| Compound | Space group | Theory | Polycrystalline longitudinal sound velocity [km/s] | v_t (polycrystal) [km/s] | θ_D from the elastic constants C_ij [K] |
|---|---|---|---|---|---|
| CsZnAs | P6_3/mmc | r2SCAN+rVV10, from the elastic constants | 3.68 | 2.19 | 229 |
| Sc4Sb2O | I4/mmm | PBE, from the elastic constants | 5.11 | 2.68 | 319 |
| CsNaCo4As4 | P4/mmm | PBEsol, from the elastic constants | 3.96 | 2.25 | 273 |
| BaZnAs2 | Imm2 | r2SCAN, from the elastic constants | 3.96 | 2.31 | 258 |
| Rb2TiI6 | Fm-3m | r2SCAN+rVV10, from the elastic constants | 2.34 | 1.26 | 120 |
| Li5Ca3MnN6 | P31m | r2SCAN, from the elastic constants | 7.39 | 4.41 | 632 |
| CuZn2GaSe4 | P-42c | r2SCAN+rVV10, from the elastic constants | 4.51 | 2.37 | 279 |
| ZnBe2N2 | I4/mmm | r2SCAN+rVV10, from the elastic constants | 7.34 | 3.19 | 303 |